Simulation summary

[r2SCAN+rVV10] CuHg2AlSe4 (space group I-4, No. 82), Va_Hg^{0}: change in net spin moment caused by a single vacancy = 0.00 μB
[r2SCAN+U] YTiNbO6 (space group Pna2_1, No. 33), Va_O^{0}: change in net spin moment caused by a single vacancy = 2 μB
[r2SCAN+rVV10] calcite-type AlBO3 (space group R-3c), neutral O vacancy: change in net spin moment caused by a single vacancy = 0.00 μB
[r2SCAN+rVV10] Ag2ZnGeSeS3 (space group Cm, No. 8), Va_Zn^{0}: change in net spin moment caused by a single vacancy = 0.00 μB
[r2SCAN] Sc5Pt6Cd (space group Immm, No. 71), Va_Pt^{0}: change in net spin moment caused by a single vacancy = 0.00 μB
[r2SCAN] YNi3 (space group R-3m, No. 166), Va_Y^{0}: change in net spin moment caused by a single vacancy = 1.15 μB
[r2SCAN] Cu2BeGeSe4 (space group I-42m, No. 121), Va_Se^{0}: change in net spin moment caused by a single vacancy = 0.00 μB
[r2SCAN] HfSnO4 (space group P2/c), neutral O vacancy: change in net spin moment caused by a single vacancy = 0.00 μB
[r2SCAN+rVV10] CuSbTe (space group C2/m, No. 12), Va_Te^{0}: change in net spin moment caused by a single vacancy = 0.00 μB
[r2SCAN] AgRhS2 (space group R3m), neutral Ag vacancy: change in net spin moment caused by a single vacancy = 0.00 μB
[r2SCAN+rVV10] CsAg3Te2 (space group C2/m, No. 12), Va_Te^{0}: change in net spin moment caused by a single vacancy = 0.00 μB
[r2SCAN+rVV10] SnSb2Te4 (space group R-3m), neutral Sb vacancy: change in net spin moment caused by a single vacancy = 0.00 μB